Calculated properties

Calculations on Sm impurity replacing Hf at the 180° DW on (010) in the polar o-phase (Pca2_1) of Hf0.5Zr0.5O2 (wall: locally Pbca with tetragonal pattern reversed and polar layers in register, cation order: alternating planes along c, charge: -1, defect position: (0, 0, 0) in nonpolar parent cell, wall area per defect: 53 Å²) with r²SCAN+rVV10 yield a shortest samarium bond at the most stable domain-wall position of 2.20 Å, an AIM charge of Sm (Bader partitioning) at its optimal site at the domain wall of 2.20 e, a distance from Sm to its nearest bonded neighbor in the preferred domain of 2.20 Å and a QTAIM (Bader) net charge of Sm in its favored domain of 2.20 e.